DFT results

elementary step Al(CH₃O)I₂* → AlI₂* + CH₃O* on the Al-terminated D0₂₃-ZrAl₃(110) slab by harmonic transition-state theory on rev-vdW-DF2 (remark: this method missed its lab check on barriers) -> log₁₀ of the forward rate constant kf (s⁻¹) at 200 °C 5.3, log₁₀ of the forward rate constant kf (s⁻¹) at 300 °C 6.6, log₁₀ of the forward rate constant kf (s⁻¹) at 400 °C 7.6, log10(k_rev/s⁻¹) at 300 °C, per site at unit coverages 8.6, log10 γ at 300 °C, γ = reaction probability per gas-surface collision 0.0
amorphous HfO₂ surface with 6.7 nm⁻² OH, modified by OH→Br replacement at 1.7 nm⁻², recoil ejection of HfBr from the surface, HfBr launched outward along the surface normal with 16.45 eV, all its atoms at one velocity, 5 Hf-O surface bonds, Hf 2.58 Å below the highest atom, 1.19 nm² cell at 0 K, single run, the outgoing fragment being the kicked atoms with any ligands still hanging on, minus any that broke away by r2SCAN molecular dynamics (remark: may be off, as the trajectory didn't conserve energy well; a learned potential made the glass) -> sum of the atomic-sphere magnetic moments of the departing fragment at 14.8 fs 0.00 μ_B, sum of the atomic-sphere magnetic moments of the departing fragment at 31.3 fs 0.00 μ_B, sum of the atomic-sphere magnetic moments of the departing fragment at 50.8 fs 0.00 μ_B, sum of the atomic-sphere magnetic moments of the departing fragment at 73.3 fs 0.00 μ_B, sum of the atomic-sphere magnetic moments of the departing fragment at 101.78 fs 0.00 μ_B, sum of the atomic-sphere magnetic moments of the departing fragment at 133.28 fs 0.00 μ_B
gas-phase protolysis TiCp(OH)2Cl + H2O → TiCp(OH)3 + HCl by ωB97M-V//ωB97X-D3(BJ) (remark: this method missed its lab check on activation energies; the saddle lies below the separated products) -> enthalpy of the singlet transition state relative to the separated reactants at 298 K 21.5 kJ mol⁻¹
second transition state in the aqueous cleavage of the Si-Si bond of Si(SiH3)2F-SiH3 (a cluster model of silicon) by HF2⁻ with NH4⁺, 3 further explicit waters, etchant at 1 mol/L, its parts already together, associative path; at this point: Si-Si breaks and 2 H transfers by B3LYP-D4/C-PCM -> Si–Si(leaving group) distance 3.634 angstrom, absolute value of the imaginary frequency 318 cm^-1
Si-I, Cl–Sn complex (Clᵢ–Sn_Si), spin-polarized, total moment 0 μB at charge state +1 and 1 μB at charge state 0 by HISS (remark: the pair isn't bound at some charges) -> offset ΔQ of the potential energy curve minima for charge states +1 and 0 4.36 amu^½ Å, ΔR_max between charge states +1 and 0 0.61 angstrom
CH* + O* → OH* + C* on the Rh(100) surface by optB88-vdW//rev-vdW-DF2 (remark: the same calculation in rev-vdW-DF2 missed its lab check) -> activation barrier with respect to the separately adsorbed reactants 1.72 eV
dissociation of adsorbed MoO₂I₂ into adsorbed MoO₂I and I on Mo(111) by optB88-vdW//rev-vdW-DF2 (remark: the same calculation in rev-vdW-DF2 missed its lab check; it probably has a faster way to split) -> transition-state energy referenced to the vapour-phase reactant -6.65 eV
clean α-Al₂O₃(0001) surface, surface Al atom (bonded to 3 O, and to Cl of the adsorbate; 0.3 Å above the adsorbate-free surface's top heavy atom; one of 3 alike) beside intact adsorbed InCl3, coverage = 0.73/nm2 by r2SCAN+rVV10 -> smallest bonded Al–O distance 1.69 angstrom, largest bonded Al–O distance 1.78 angstrom, r(Al_surf–Cl_ads) 2.30 angstrom
bond-breaking step N₂O* → N₂* + O* on chlorine-precovered iridium (111), 7.8 Cl nm⁻², A = 1.03 nm² by optB88-vdW//rev-vdW-DF2 (remark: not checked against measurements; the layer rearranges into a higher form than its reference, and a lower one may exist; the search may have missed a lower arrangement of the layer) -> ΔrE for separately adsorbed species -1.48 eV
gas-phase dissociative electron attachment e⁻ + BH(tBu)2 → BH(tBu)⁻ + tBu by r2SCAN-D4//ωB97X-D3(BJ) (remark: not checked against measurements; a ground state's spin is unsure) -> thermochemical onset at 0 K 3.49 eV
Ge(111), with one H on each top Ge atom, etch step (*Ge)SiH2F → *GeF + SiH2(g) (SiH2 leaving), 1.25 nm² cell by rev-vdW-DF2//r2SCAN+rVV10 (remark: r2SCAN+rVV10 missed its lab check on barriers; a lower path may exist; other bonds change too; the products lie above the transition state; the saddle covers only part of the step) -> Ea 2.50 eV, overall energy barrier (largest increase from any state to a subsequent one, including desorption) 3.54 eV
α-cristobalite SiO2(101) with 4.9 single silanols per nm², band of the O-H stretch of hydrogen-bonded OH bonded to Si (one mode per cell) at the reacting site after the step O-HfBr3* + NH3 → O-HfBr2(NH2)* + HBr (earlier: HfBr4 binds at O-H and loses Br as HBr), 1.6 nm² cell by HSE06-D3(BJ) (remark: such values missed their lab check in r2SCAN+rVV10; the product may have lower forms) -> harmonic frequency 3269 cm^-1
Ni₂Al₃ (P-3m1), solute Nb atoms, rich limits from the elemental reference phases or the onset of spontaneous vacancy formation, neglecting secondary compound phases by optB86b-vdW on r2SCAN geometries (remark: the same calculation in r2SCAN missed its lab check; this route is in doubt) -> equilibrium Ea for Al-vacancy-assisted diffusion from the ground-state site, Ni-rich 2.34 eV, activation energy for Al-vacancy-mediated diffusion at equilibrium under Al-rich conditions, referenced to the most stable site 3.37 eV
the gas-phase ligand exchange Pt(acac)2 + SiH2Cl2 → PtH(acac) + SiHCl2OC(CH3)(CHC(CH3)(O)), acac: acetylacetonate by r2SCAN-D4//ωB97X-D3(BJ) (remark: not checked against measurements; the saddle lies below the separated products) -> enthalpy of the singlet transition state relative to the separated reactants at 298 K 100.1 kJ mol⁻¹
a 4-atom Pd cluster on TiN(111), with a full layer of O in the places of the next N, unreacted with the surface by GGA-PBEsol (remark: the same calculation in r2SCAN+rVV10 missed its lab check; an idealized termination) -> energy of the heaped or upright form relative to the flat-lying form -1.06 eV
rutile TiO₂, substitutional Pd impurity at the Ti site (Pd_Ti), charge +1, spin 1/2, about C1 symmetry, nucleus: O with 3 Ti at 1.92 to 2.05 Å, 2.76 Å from the atom with the most spin, mean of 2 alike by r2SCAN on HSE06 geometries (remark: a lower, rearranged state exists) -> nuclear quadrupole coupling constant of ¹⁷O 1.19 MHz, spin density integrated over the atom's Voronoi cell 0.027 electrons
(-111)-oriented monoclinic ZrO₂ after surface hydroxylation (4.5 × 10¹⁴ OH/cm² in bridging sites), Ga atom (bonded to 3 C, and to O of the surface) of intact adsorbed GaMe3, coverage = 0.75/nm2 by r2SCAN on r2SCAN+rVV10 geometries (remark: a bond of the surface opens) -> ground-state q_Bader(Ga) 1.38 e, Bader charge on Ga in the core-hole state, including the charge of the hole 1.67 e, Bader electrons gained by the adsorbate upon core-hole creation (overestimates the charge transfer) 0.17
Ru(dmpd)2 adsorbed on Ru(10-11), dmpd: 2,4-dimethylpentadienyl by detailed balance with unit sticking on optB88-vdW//rev-vdW-DF2 (remark: the same calculation in rev-vdW-DF2 missed its lab check on binding energies) -> log10(kd/s⁻¹) for desorption at 200 °C -1.9, log10(kd/s⁻¹) for desorption at 300 °C 1.5, log10(kd/s⁻¹) for desorption at 400 °C 3.9
first transition state in the aqueous oxidation of the Si-H bond of SiH(NH2)2-H (a cluster model of hydrogen-rich nitride or polysilazane) by HO2⁻, 3 further explicit waters, etchant at 1 mol/L, multistep oxidation; at this point: Si-O forms and H transfer by B3LYP-D4/C-PCM -> silicon–hydrogen separation along the bond to the leaving group 1.493 angstrom, absolute value of the imaginary frequency 382 cm^-1, forming Si–O bond distance 2.774 angstrom, angle between the forming bond and the leaving-group bond 177 °
reactant complex of the gas-phase ligand exchange TaH3Cp2 + Al(CH3)3 → TaH3(CH3)Cp + Al(CH3)2Cp, spin singlet by ωB97X-D3(BJ) -> interatomic distance R(Ta-C) for the bond cleaved during the reaction 2.38 angstrom, bond order (Mayer) of the Ta–C bond broken on going from reactants to products 2.12, interatomic distance R(Al-C) for the bond cleaved during the reaction 1.98 angstrom, bond order (Mayer) of the Al–C bond broken on going from reactants to products 1.03, Ta–C distance (bond formed in the reaction) 4.02 angstrom, Mayer bond order for the tantalum–carbon bond established in the course of the reaction 0.00
aqueous cleavage of the Ge-O bond of Ge(GeH3)3-OH (a cluster model of germanium) by water, in neat water with 3 additional explicit waters, associative route by ωB97M-V/SMD//B3LYP-D4 (remark: this method missed its lab check) -> Gibbs free energy barrier at 25 °C (largest rise from the reactants or any preceding minimum) 106.8 kJ mol⁻¹, common logarithm of the transition-state theory (TST) rate per bond per second in pure water at 25 °C -5.9
amorphous In-Ga-Zn oxide (In:Ga:Zn = 3:1:1), In atom (with a share of the trapped electrons; neighbours O at 2.15, 2.17 and 2.26 Å; nearest metal Zn at 2.52 Å; 2.68 Å from the defect) at interstitial H (charge -1; as a hydroxyl; nearest metals In at 2.4 Å, In at 2.7 Å, In at 2.7 Å, In at 3.0 Å and Ga at 3.2 Å) by HSE06 on r2SCAN geometries (remark: such values missed their lab check, which had only other elements; a learned potential made the glass; the structure isn't a minimum in HSE06; it may ionize in a larger cell; metals trap two of the electrons, and in HSE06 such forms are almost never as stable as charge +1) -> ¹¹⁵In quadrupolar coupling constant C_Q -317 MHz, EFG asymmetry parameter η 0.84
the gas-phase oxidative addition Mo(EtCp)2 + NH3 → MoH(EtCp)2(NH2) by PW6B95-D3(BJ)//ωB97X-D3(BJ) (remark: the same calculation in ωB97M-V missed its lab check on transition metals' reaction enthalpies) -> enthalpy change from reactants to products at 298 K -49.7 kJ mol⁻¹
Al₂SiO₅ (amorphous), reaction Si-O + H2 → Si-H + H-O of one molecule with one Si-O bond, at one 1.61 Å bond picked for a low product, with the attacked Si bonded to 4 O, and the leaving O to 1 Si and 1 Al at an angle of 113° to the bond, at the transition state by r2SCAN+rVV10 (remark: a learned potential made the glass; other bonds change too; the highest of 2 saddles) -> Bader charge on Si at the site of attack 3.18 e, QTAIM charge of the leaving O atom -1.52 e, q_Bader(attacking H of the molecule) -0.54 e, net atomic charge of the transferred H from Bader analysis 0.49 e